| formula | system | theory | remark | calculated energy gap [eV] |
|---|---|---|---|---|
| parallel bilayer of PtS2 on H-MoTe2 in AbA CaB stacking | stacking sequence read from the bottom up, capital letters denote anions, lattice-matched by strain | HSE06 on r2SCAN+rVV10 geometries | not checked against measurements | 0.96 |
| anatase phase of TiO2 | epitaxial (101) film, -2% in-plane biaxial strain, C2/m symmetry | HSE06 on r2SCAN+rVV10 geometries | not checked against measurements | 3.71 |